Calculated properties

crystal & system & theory & remark & result \\
\hline
isolated system of one neutral manganese atom and one neutral ruthenium atom & zero of energy at infinitely separated atoms, lowest electronic state obtained & scalar-relativistic ωB97M-V & not checked against measurements & V(r = 1.2 Å) 34.46 eV; V(r = 1.3 Å) 19.53 eV; V(r = 1.4 Å) 10.71 eV; V(r = 1.5 Å) 5.844 eV; V(r = 1.6 Å) 3.337 eV; V(r = 1.8 Å) 0.946 eV \\
the gas-phase dissociative electron attachment e⁻ + IrCp(NMe3) → Ir(NMe3) + Cp⁻ & - & PBE0-D3(BJ)//ωB97X-D3(BJ) & not checked against measurements & minimum energy thermochemically required for the reaction at 0 K 1.77 eV \\
the gas-phase ion-pair formation e⁻ + Hf(CF3)Cl3 → HfCl3⁺ + CF3⁻ + e⁻ & - & B2GP-PLYP-D3(BJ)//ωB97X-D3(BJ) & not checked against measurements & minimum energy thermochemically required for the reaction at 0 K 9.24 eV \\
otherwise H-saturated 4H-SiC(0001) & reaction N2(g) → N2* (addition to dangling bonds; one N atom bonds to each site) at two neighbouring top atoms (bare Si and bare Si), 0.98 nm² surface cell & r²SCAN+rVV10 & its electronic state is in doubt & distance between N and Si at the transition state, the shorter of two bonds the reaction forms 2.80 angstrom; distance between N and Si at the transition state, the longer of two bonds the reaction forms 2.80 angstrom; minimum possible magnitude of the imaginary frequency at the saddle point 109 cm⁻¹ \\
MoHCp(CO) adsorbed on Mo(110) & - & rev-vdW-DF2 & - & d_C–O of the adsorbed species 1.34 angstrom; d_Mo–H of the adsorbed species 1.90 angstrom \\
4H-SiC (P63mc) doped with 3.8×10²⁰ cm⁻³ Al (0.781% of the Si sublattice) & ordered array of neutral impurities on hexagonal (h) sites, 4 nearest-neighbor C, pure host's r2SCAN lattice, local symmetry 3m, spin-orbit coupling neglected & TASK on r²SCAN geometries & not checked against measurements; another form is close in energy, and other methods may prefer it & ΔE$_V$ on doping (host-core aligned) 0.058 eV; spectral weight P$_{Km}$(k) of the valence band edge state 84 %; VBM weight on Al 1.3 %; ΔE$_{CBM}$ (doped minus undoped, host cores aligned) 0.018 eV; spectral weight P$_{Km}$(k) of the conduction band edge state 99 %; Al contribution to the conduction band minimum 0.2 % \\
CH$_3$-terminated amorphous SiO$_2$ (4.1 Si-CH$_3$ nm⁻²) & surface O atom (bonded to Si, and to O of the adsorbate; 1.5 Å below the adsorbate-free surface's top heavy atom) beside adsorbed atomic O, coverage 0.69 × 10¹⁴ cm⁻² & r²SCAN+rVV10 & one small patch, and a learned potential made the glass; at best metastable, as a reacted form is lower; a bond of the surface opens & bonded O–Si distance 1.67 angstrom; distance from O to the bonded O atom of the adsorbate 1.47 angstrom \\
supported Ru_6 cluster on 1L PtSe$_2$ (1T polytype) & unreacted with the surface & r²SCAN+rVV10 & this method missed its lab check; rests on an intact structure that is metastable against reacting with the surface; the flat form isn't level & energy of the heaped or upright form less the flat-lying form -1.65 eV \\
aqueous ligand exchange reaction [MoO$_4$]²⁻ + C$_4$H$_6$O$_5$ → [MoO$_2$(C$_4$H$_3$O$_5$)(OH)]²⁻ + H$_2$O & ligand, in any protonation state: L-malate & DLPNO-CCSD(T)/CBS//B3LYP-D4 plus ωB97M-V/SMD solvation with no outer waters & not checked against measurements, and ωB97M-V/SMD's mean absolute error on binding constants is 8.1 log units & log_10 K (25 °C) 11.0 \\
cleavage of the Ge–Si bond by HF in water for the GeH(SiH$_3$)F-SiH$_3$ cluster model of SiGe & with 3 extra explicit water molecules and 1 M etchant, via an associative route & PBE0-D3(BJ)/SMD//B3LYP-D4 & this method missed its lab check; ωB97M-V's barriers for Ge and SiGe are far above those from measured etch rates & Gibbs free energy of activation ΔG‡ at 25 °C for the greatest climb from the reactants or any previously reached minimum 154.2 kJ mol⁻¹; log10(k$_{Eyring}$/s⁻¹) per bond at 25 °C with 1 mol/L etchant -14.2 \\
CH$_3$CH(CH$_3$)NCHCHNC(CH$_2$)CH$_3$ adsorbate on Ni-terminated δ-Ni$_2$Si(100) (lattice axes b < a < c) & - & rev-vdW-DF2 & - & adsorption zero-point energy difference, adsorbed minus free state 0.03 eV; adsorbate net charge from Bader charge analysis -1.02 e; adsorbate-induced work function change, one adsorbate per 1.57 nm² -0.95 eV; upper end of the adsorbate's harmonic vibrational spectrum 3110 cm⁻¹ \\
D022 VNi$_3$ & J ⟂ [1$\bar{1}$0] within the (111) surface plane, single crystal, Fuchs-Sondheimer-type diffuse surfaces with p = 0 & r²SCAN + a Boltzmann size-effect model & not checked against measurements; its bulk resistivity comes from a calculation that missed its lab check & ρ(295 K) of a square wire, w = h = 5 nm 34.3 μΩ cm; ρ(295 K) of a square wire, w = h = 10 nm 23.3 μΩ cm; ρ(295 K) of a square wire, w = h = 20 nm 17.8 μΩ cm \\